DFT results

wurtzite SZn was studied in r²SCAN, where its total energy with respect to the P3m1 structure equals 1.77 meV/atom.

ordered Si0.5Sn0.5 (P63mc, hexagonal) was studied in GFN1-xTB (tight binding), where its total energy with respect to the P3m1 structure equals 68.42 meV/atom.